{"compound": "Ag1 Cu8", "space_group": "#148", "system": "(10-11) surface, film 3.8 angstroms in thickness", "method": "r²SCAN", "nearest-neighbor distance averaged over all atoms [angstrom]": 2.444, "z_max − z_min of the slab's atomic positions [angstrom]": 3.053, "closest atom–atom distance [angstrom]": 2.401}
{"compound": "Br1 I1 Li2", "space_group": "#8", "system": "(010) surface, film 4.3 angstroms in thickness", "method": "r2SCAN+D3(BJ)-ATM", "ionization potential [eV]": 7.22}
{"compound": "Ag2 Ga1 Sc4 Zn1", "space_group": "#166", "method": "HSE06", "electronic density of states near the Fermi level (within about 0.2 eV) [states/eV per atom]": 0.500}
{"compound": "Cl3 N3 Ti1", "space_group": "#2", "system": "neutral Ti vacancy (V_Ti), 28-site supercell", "method": "GW (G0W0@r2SCAN)", "calculated largest E_g near the Fermi energy [eV]": 1.813, "calculated gap between the highest occupied and lowest unoccupied levels [eV]": 1.575}
{"compound": "Hf2 O9 Pb3 Sn1", "space_group": "#156", "system": "neutral Hf vacancy (V_Hf) (site 1 of 2), 30-site supercell", "method": "SCAN+rVV10", "remark": "doubtful: the moment doesn't fit the electron count, so bands are partly filled on this k-mesh", "total magnetic moment per cell [μ_B]": 3.132, "largest local magnetic moment (spin contribution) [μ_B]": 0.879}
{"compound": "MgZn7O8", "space_group": "R3m", "system": "Ga substituting for Zn (site 1 of 7), 1 in 21", "method": "r²SCAN", "lattice constant a [angstrom]": 3.228, "unit-cell parameter c [angstrom]": 63.09, "average nearest-neighbor distance at the 4-coordinate dopant site [angstrom]": 1.881, "relative change in volume per atom [%]": 0.487}
{"compound": "Fe4 Ge1 Si3", "space_group": "#229", "method": "LDA", "remark": "doubtful", "electronic density of states near the Fermi level (within about 0.4 eV) [states/eV per atom]": 0.492}
{"compound": "Ga2 Hf1 Zr2", "space_group": "#127", "system": "(100) surface, film 10.8 angstroms in thickness", "method": "LDA", "electronic density of states near the Fermi level (within about 0.2 eV) [states/eV per atom]": 1.281}